Computed values

We ran PBEsol on HSE06 geometries on the (V(Zn)–Sn(Zn)) defect complex in wurtzite zinc oxide (charge +2, spin 1, about Cs symmetry, nucleus: Zn with 4 O at 1.94 to 2.02 Å, 2.02 Å from the atom with the most spin, mean of 2 alike) (remark: the isotropic part lacks core polarization) and found that its isotropic hyperfine coupling constant of ⁶⁷Zn is -7.30 MHz and its ⁶⁷Zn anisotropic hyperfine constant b (A∥ = a + 2b) is 1.00 MHz.